Simulation summary

formula, space group, functional, incompressibility [GPa]
Si1 Te4 Y4, No. 87, r2SCAN, 40
Bi3 F13 I2 Sb2, No. 9, r²SCAN+D4, 24
calcium ferrite-type SrSc2O4, -, r2SCAN, 155
PuO2(SO4), P21/c, r²SCAN+rVV10, 26
Ir1 Re1 Ru2, No. 63, r2SCAN, 373
Ge4 Pd6 Sm1, No. 187, r2SCAN, 151
Au3 B2 Hg2 Pt10, No. 157, LDA, 235
Pd1 Pt1 Si2, No. 26, r2SCAN, 175
Ge3 Hf4 Mo1, No. 140, r2SCAN, 159
Mg3 O8 Os2, No. 12, r2SCAN, 141
Fe1 O4 Ta1, No. 13, r²SCAN+U, 211
Na1 S4 Y1 Zn2, No. 164, r²SCAN+rVV10, 60